Calculated properties

Q: What does DFT-r2SCAN give for CdZn$_{5}$O$_{6}$ (cadmium zinc oxide) (space group Cm, monoclinic)?
A: The electron band mass is 0.16 m₀.

Task: estimate the HSE06+D3(BJ) result for a two-dimensional crystal of Pd$_{2}$GeO$_{6}$ (space group C2/m, monoclinic) (number of layers: 3).
Answer: electron band mass 0.96 m₀

Task: estimate the PBEsol+SOC result for InSnBr3 (space group R-3) (remark: doubtful).
Answer: electron band mass 0.70 m₀

Task: estimate the TM result for GaAl2B2N5 (space group Imm2).
Answer: electron band mass 0.42 m₀

Task: estimate the AK13 result for Cd$_{4}$HgS$_{2}$Se$_{3}$ (space group Cm, monoclinic).
Answer: electron band mass 0.21 m₀

Q: What does MVS give for RbAgF$_{2}$ (rubidium silver fluoride) (space group R-3m, rhombohedral)?
A: The electron band mass is 1.07 m₀.

Q: What does DFT-PBEsol give for BaSr3Cd4Sb4Br4 (space group Pm) (remark: doubtful: the gap is so narrow that the bands may be inverted)?
A: The electron band mass is 0.08 m₀.

Task: estimate the r2SCAN+rVV10 result for Ge$_{3}$Cl$_{8}$ (space group P2$_{1}$/c, monoclinic).
Answer: electron band mass 1.33 m₀

Task: estimate the TASK result for AgGaP$_{2}$S$_{6}$ (space group C2, monoclinic).
Answer: electron band mass 0.62 m₀

Q: What does DFT-PBEsol give for Hf$_{2}$Ti$_{2}$Ni$_{4}$Si$_{3}$Ge (space group Cm, monoclinic) (remark: doubtful)?
A: The electron band mass is 0.73 m₀.

Q: What does HSE12 give for ScSiSe$_{3}$ (space group R-3, rhombohedral)?
A: The electron band mass is 0.70 m₀.

Task: estimate the DFT-PBEsol result for Ag$_{2}$SiSTe$_{2}$ (space group Cmc2$_{1}$, orthorhombic).
Answer: electron band mass 0.11 m₀

Q: What does DFT-PBEsol give for CsRbH$_{2}$Cl$_{4}$ (space group I422, tetragonal)?
A: The electron band mass is 0.42 m₀.

Q: What does mBEEF give for BaHfP2O8 (space group C2/m)?
A: The electron band mass is 1.24 m₀.

Task: estimate the r2SCAN+D3(BJ) result for Ba2SI2 (space group C2/m) (remark: doubtful).
Answer: electron band mass 0.83 m₀

Task: estimate the DFT-PBEsol result for NbV3O10 (space group P1) (remark: doubtful).
Answer: electron band mass 1.92 m₀